DFT-PBEsol predicts that a neutral copper vacancy in Pd6CuGa in P4/mmm, tetragonal (relative to the pure elements, supercell of 32 atoms) has a ΔEf of 1.62 eV.
PET-OMat-S (machine-learned potential) predicts that a neutral Cu vacancy in a sheet of CuI (36-atom cell, I-rich) has a ΔEf of -0.83 eV.
r²SCAN+rVV10 gives a neutral N interstitial in Al2NP in Pmn21 (32-atom cell, from the pure elements) (remark: doubtful: it includes the strain energy of another functional's geometry) a ΔEf of 0.41 eV.
MACE-MPA-0 (machine-learned potential) predicts that a neutral Cu interstitial in Ag4Cu3 in R3m (28-atom cell, Ag-rich) has a ΔEf of 1.37 eV.
DFT-PBEsol predicts that a neutral Zn-on-Ta antisite in Ta2FeIr2NiZn2 in P-4m2 (32-atom cell, from the pure elements) has a ΔEf of 1.17 eV.
DFT-r2SCAN predicts that a neutral C vacancy in GeSi8C in Cm (60-atom cell, from the pure elements) has a ΔEf of 1.30 eV.
SevenNet-l3i5+D3(BJ) (machine-learned potential) predicts that neutral interstitial copper in RbCa2Cl5 in Immm, orthorhombic (relative to the pure elements, supercell of 32 atoms) (remark: doubtful) has a ΔEf of 1.23 eV.
DFT-PBEsol gives a neutral zirconium vacancy in Zr6NO in P-31c, trigonal (relative to the pure elements, supercell of 32 atoms) a ΔEf of 3.42 eV.
PET-OMAD-S (machine-learned potential) gives a neutral silicon vacancy in SrMgPt2Si2 in P-3m1, trigonal (relative to the pure elements, supercell of 54 atoms) a ΔEf of 1.53 eV.
DFT-r2SCAN gives a neutral scandium vacancy (6-fold site) in MgSc4C2S in P-6m2, hexagonal (relative to the pure elements, supercell of 32 atoms) a ΔEf of 5.23 eV.
OFR2 predicts that a neutral phosphorus vacancy (site 1 of 4) in Ga6AlN3P4 in R3m, rhombohedral (relative to the pure elements, supercell of 42 atoms) (remark: doubtful: it includes the strain energy of another functional's geometry) has a ΔEf of 2.29 eV.
WC gives a neutral Ru vacancy in Cr2Ru in Fd-3m (24-atom cell, Cr-rich) (remark: doubtful: it includes the strain energy of another functional's geometry) a ΔEf of 4.17 eV.
DFT-PBEsol predicts that a neutral phosphorus vacancy in CoP2O7 in C2, monoclinic (relative to the pure elements, supercell of 30 atoms) (remark: doubtful) has a ΔEf of 11.31 eV.
MACE-MPA-0 (machine-learned potential) gives neutral antisite aluminum on the copper sublattice in Cu2ZnAlTe4 in I-42m, tetragonal (relative to the pure elements, supercell of 32 atoms) a ΔEf of -1.12 eV.
DFT-HSE06 gives a neutral Cd-on-Te antisite (site 3 of 6) in MgCd2Zn3Te6 in Pmm2 (24-atom cell, from the pure elements) (remark: doubtful: it includes the strain energy of another functional's geometry) a ΔEf of 3.88 eV.
DFT-HSE06 gives a neutral iridium vacancy in Ca3Ir2Ga in R-3c, rhombohedral (relative to the pure elements, supercell of 24 atoms) (remark: doubtful: it includes the strain energy of another functional's geometry) a ΔEf of 1.34 eV.